Computed values

At the DFT-r2SCAN level, the (1 1 0) surface of cubic WSi [P2<sub>1</sub>3, cubic] shows a work function of 4.87 eV.

According to Meep, on r2SCAN with the gap of G0W0@r2SCAN, monoclinic SnCdAg<sub>2</sub>Se<sub>3</sub>S [Cm, monoclinic] (gap: G0W0, wavelength: 365, period: 100, width: 30, height: 150) has a wire-grid extinction ratio at 365 nm of 7.8 dB and a wire-grid transmittance at 365 nm of 82 %.

At the Meep, on r2SCAN with the gap of HSE06 level, orthorhombic NiYO<sub>3</sub> [Pnma, orthorhombic] shows a wire-grid extinction ratio at 365 nm of 10.5 dB and a wire-grid transmittance at 365 nm of 60 %.

At the DFT-r2SCAN level, orthorhombic Sn<sub>2</sub>Y [Cmcm, orthorhombic] shows a calculated band gap of 0.00 eV.